Calculated properties

Within OFR2, SnSTe (Pmna) (remark: doubtful: it includes the strain energy of another functional's geometry) is found to have an energy relative to the Aem2 order of -35.73 meV/atom.